Simulation summary

compound & case & theory & remark & Gibbs energy of the product complex relative to the separated reactants (25 °C) [kJ/mol] \\
\hline
aqueous cleavage of the Si-O bond of Si(OH)2F-OSi(OH)3 (a cluster model of SiO2) by water (helped by acetic acid) & with 3 extra explicit water molecules and 1 M etchant, via an associative route & PBE0-D3(BJ)/SMD//B3LYP-D4 & this method missed its lab check & 13.5 \\
Si-O bond hydrolysis (Sn silicate cluster: Si(OH)$_3$-OSn(OH)$_3$, acid: H$_3$O⁺, solvent: water) & with 3 extra explicit water molecules and 1 M etchant, via an associative route & r2SCAN-D4/SMD//B3LYP-D4 & this method missed its lab check; includes the metal's uptake of water; the metal may hold too few waters; forms with a further bridge, which can be much lower, were left out & -30.3 \\
HCl-mediated Al–Sb bond scission in the AlSb model cluster Al(OH)$_2$(H$_2$O)-SbH$_2$ in water & 3 extra explicit H2O, [preassociated etchant] = 1 M, via initial coordination of the entering group to the metal & ωB97M-V/SMD//B3LYP-D4 & this method missed its lab check; includes the metal's uptake of water; the metal may hold too few waters & -87.8 \\
H$_3$O⁺-assisted cleavage of the Si–O bond by H$_3$PO$_4$ in water for the Si(OH)$_3$-OSiH$_3$ cluster model of SiO$_2$ & with 3 extra water molecules treated explicitly, 1 mol L⁻¹ preassembled etchant, via an associative pathway & ωB97M-V/C-PCM//B3LYP-D4 & this method missed its lab check & 29.2 \\
the aqueous cleavage of the Si-Si bond of SiH2(OH)-Si(OH)3 (a cluster model of silicon) by OH⁻ & 3 further explicit waters, etchant at 1 mol/L, associative path & DLPNO-CCSD(T)/CBS//B3LYP-D4 plus ωB97M-V/SMD solvation & this method missed its lab check & -143.1 \\
Si–N bond cleavage by HF at Si(NH$_2$)$_2$-NH in the Si(NH$_2$)$_2$NH(SiH$_2$NH) ring (silicon nitride cluster model) in aqueous solution & with 3 extra explicit water molecules and 1 M etchant, via an associative route & r2SCAN-D4/SMD//B3LYP-D4 & this method missed its lab check & -151.7 \\
aq. HO$_2$⁻ oxidation of Ge(GeH$_3$)(SiH$_3$)(OH)-SiH$_3$ (Ge-Si bond, cluster model for SiGe) & 3 additional explicit water molecules, 1 M etchant, stepwise oxidation & ωB97M-V/C-PCM//B3LYP-D4 & this method missed its lab check & -450.5 \\
Ge–Si bond cleavage in Ge(SiH$_3$)(OH)$_2$-SiH$_3$ (a cluster model of SiGe) by HF$_2$⁻ in aqueous solution & no further explicit waters, etchant at 1 mol/L, associative path & LC-ωPBE-D3(BJ)/SMD//B3LYP-D4 & this method missed its lab check; with so few waters the separated reactants lie too high, so the etchant seems too reactive & -26.9 \\
H$_3$O⁺-assisted cleavage of the Ge–O bond by HF in water for the Ge(OH)F$_2$-OGe(OH)$_3$ cluster model of GeO$_2$ & with 3 extra water molecules treated explicitly, 1 mol L⁻¹ preassembled etchant, via an associative pathway & LC-ωPBE-D3(BJ)/SMD//B3LYP-D4 & this method missed its lab check & 8.4 \\
Si–Si bond cleavage in the SiGe cluster model SiH$_2$(OH)-Si(GeH$_3$)$_3$ by HF$_2$⁻ in aqueous solution & with 3 extra explicit water molecules and 1 M etchant, via an associative route & LC-ωPBE-D3(BJ)/SMD//B3LYP-D4 & this method missed its lab check & -73.3 \\
Si(OH)-NH + F⁻ reaction (aq, Si–N cleavage, corner site of the Si$_4$(NH)$_6$ cage model of silicon nitride, other corners bearing H) & with 3 extra explicit water molecules and 1 M etchant, via an associative route & PBE0-D3(BJ)/SMD//B3LYP-D4 & this method missed its lab check & -61.3 \\
aqueous cleavage of the Ga-O bond of Ga(OH)2(H2O)-OSn(OH)3 (a cluster model of an oxide of In, Ga, Zn or Sn, such as IGZO or ITO) by oxalic acid & 3 additional explicit water molecules, 1 M etchant, pathway in which the metal first binds the incoming group & ωB97M-V/C-PCM//B3LYP-D4 & this method missed its lab check; includes the metal's uptake of water; the metal may hold too few waters; forms with a further bridge, which can be much lower, were left out & -87.9 \\
reaction Si(SiH$_3$)(OH)F-SiH$_3$ + OH⁻ (Si-Si cleavage, aqueous, Si cluster model) & with 3 extra explicit water molecules and 1 M etchant, via an associative route & LC-ωPBE-D3(BJ)/SMD//B3LYP-D4 & this method missed its lab check & -124.2 \\
Ge(OH)$_3$-NH$_2$ + HF$_2$⁻ reaction in water (Ge–N cleavage, cluster model of an oxidized Ge nitride surface) & with 3 extra explicit water molecules and 1 M etchant, via an associative route & LC-ωPBE-D3(BJ)/SMD//B3LYP-D4 & this method missed its lab check & -13.0 \\
Ga-O bond breaking by aqueous HF/H$_3$O⁺ etchant in the Ga(OH)$_2$(H$_2$O)-OSi(OH)$_3$ cluster model of Ga silicate & 3 extra explicit H2O, [preassociated etchant] = 1 M, via initial coordination of the entering group to the metal & r2SCAN-D4/SMD//B3LYP-D4 & this method missed its lab check; includes the metal's uptake of water; the metal may hold too few waters; forms with a further bridge, which can be much lower, were left out & -35.0 \\
reaction in which HF$_2$⁻, accompanied by NH$_4$⁺, splits the Si–N bond of the silicon nitride model fragment Si(OH)$_3$-N(SiH$_3$)$_2$ in an aqueous medium & with 3 extra water molecules treated explicitly, 1 mol L⁻¹ preassembled etchant, via an associative pathway & LC-ωPBE-D3(BJ)/SMD//B3LYP-D4 & this method missed its lab check & -14.1 \\